Computed values

Li2InGaSe4 [I-4], uniaxial strain ∥ [001]: +3% by rev-vdW-DF2 → cell volume per atom 25.1 Å^3/atom
orthorhombic tungsten diphosphide, +4.5% [010]/[100] shear strain by r²SCAN-L → density of states within about 0.2 eV of the Fermi energy 0.179 states/eV per atom
Ta3ZrW2 [P4/mmm], +3% strain along the [001] axis, no transverse cell relaxation by r²SCAN → density of states within about 0.2 eV of the Fermi energy 0.943 states/eV per atom, E_strained − E_unstrained 13.10 meV atom⁻¹, σ_uniaxial (tensile > 0) 7.564 GPa
BaZnGa2Al [I-4m2] by BEEF-vdW → cell volume per atom 23.0 Å^3/atom